DFT results

r2SCAN+U gives Cr5 O12 (P21/c, No. 14) a density of 3.16 g/cc and an energy above the lowest-energy combination of other phases of -8 meV per atom.
r²SCAN predicts that the (100) surface plane of ordered BeSn0.5Si0.5P2 (I-4, No. 82) has a surface energy of 1.13 J m⁻².